Computed values

The (010) surface of Cs2CdSe3 [Cc] was studied in r²SCAN+rVV10, where its valence band maximum below the vacuum level equals 3.8 eV.
Within r²SCAN, the (001) surface plane of tetragonal LiBe<sub>4</sub>H<sub>5</sub>(BH<sub>4</sub>)<sub>4</sub> [P4/nmm] is found to have a valence band maximum below the vacuum level of 7.1 eV.
The (100) surface plane of orthorhombic NaCoO<sub>2</sub> (sodium cobalt oxide) [Pna2<sub>1</sub>] was studied in r²SCAN, where its valence band maximum below the vacuum level equals 4.2 eV.
The (001) surface of KTlBr4 [Pnna] was studied in r²SCAN+rVV10, where its valence band maximum below the vacuum level equals 7.4 eV.
The (010) surface plane of orthorhombic Cs<sub>2</sub>MgGe<sub>4</sub> [Pccn] was studied in r²SCAN, where its valence band maximum below the vacuum level equals 2.9 eV.
Within r²SCAN, the (001) surface plane of orthorhombic ordered Cs<sub>0.25</sub>K<sub>0.5</sub>Li<sub>0.25</sub>Ge<sub>0.5</sub>Si<sub>0.5</sub> [Pnma] is found to have a valence band maximum below the vacuum level of 2.4 eV.
Within r²SCAN, the (01-12) surface of Ca3P2 [R-3c] is found to have a valence band maximum below the vacuum level of 4.0 eV.
The (10-1) surface plane of monoclinic BePdF<sub>6</sub> [P2<sub>1</sub>/c] was studied in r²SCAN, where its valence band maximum below the vacuum level equals 9.3 eV.
The (0001) surface plane of rhombohedral Tl<sub>2</sub>BaTe<sub>2</sub>O<sub>8</sub> [R-3m] was studied in r²SCAN, where its valence band maximum below the vacuum level equals 6.5 eV.
Within r²SCAN+U, the (112) surface plane of CrVO4-type iron phosphate is found to have a valence band maximum below the vacuum level of 8.0 eV.
Within r²SCAN, the (01-12) surface plane of delafossite silver aluminate [R-3m] is found to have a valence band maximum below the vacuum level of 5.3 eV.
The (100) surface plane of rock salt scandium nitride [Fm-3m] was studied in r²SCAN, where its valence band maximum below the vacuum level equals 3.7 eV.